Simulation summary

amorphous phase of InGaZnO₄ (270 K/ps quench), O atom (bonded to 3 In; 3.24 Å from the defect) at an O vacancy (charge 0; the missing O was bonded to 1 In, 1 Ga and 2 Zn; nearest metals Ga at 1.7 Å, In at 1.8 Å, Zn at 2.5 Å, Zn at 2.6 Å and Ga at 3.4 Å); LAK on r2SCAN geometries (remark: such values missed their lab check; a learned potential made the glass); C_Q(¹⁷O): 2.88 MHz